* MgZn2O3 [Cm], Cm order with 44% unlike pairs: MACE-MPA-0 (machine-learned potential) total energy minus that of the Cm configuration in which 39% of pairs are unlike -1.862 meV per atom
* Cd$_3$SeTe$_2$ [Cm], Cm ordering, 44% unlike pairs: PET-OMAD-S (machine-learned potential) total energy minus that of the Cm configuration in which 39% of pairs are unlike 2.847 meV per atom